r²SCAN run on Sc5AsSe4 (Immm), (100) surface, 3.8 Å film (remark: doubtful: the cell's symmetry or starting geometry may have kept it from a lower structure) finished: vacuum work function = 3.22 eV
GGA-PBEsol run on Ga2AgSc2 (100) surface (P4/mbm), 10.1 Å slab finished: vacuum work function = 3.69 eV
r2SCAN+SOC run on W3Ti (110) surface (Fm-3m), 8.9 Å slab finished: vacuum work function = 4.79 eV
HSE run on Ag3SiTe4 (I-42m), (100) surface, 9.2 Å film (remark: doubtful: the cells may differ in a second way, such as a distortion that only some of them made, so their differences needn't come from the stated change) finished: vacuum work function = 4.49 eV
r²SCAN run on Ag2Cu3 (R-3m), (0001) surface, 10.7 Å film finished: vacuum work function = 4.43 eV
HSE run on Cu5Pd2Rh (100) surface (I4/mmm), 5.7 Å slab finished: vacuum work function = 4.84 eV
r2SCAN-L run on NbZrO4 (001) surface (C2/m), 19.2 Å slab (remark: doubtful: a missing or small moment may come from starting with too little spin, or none) finished: vacuum work function = 2.48 eV
HSE run on Fe2GeSi (110) surface (P4/mmm), 7.9 Å slab finished: vacuum work function = 4.80 eV
LDA run on Sr2CoWO6 (I4/m), (100) surface, 8.3 Å film (remark: not the ground state) finished: vacuum work function = 4.14 eV
BLYP run on NiIr2La2 (100) surface (Immm), 8.5 Å slab finished: vacuum work function = 1.73 eV
LDA run on GaNiFe2 (100) surface (I4/mmm), 5.2 Å slab finished: vacuum work function = 4.50 eV
HSE run on WV4 (0001) surface (R-3m), 13.0 Å slab finished: vacuum work function = 3.94 eV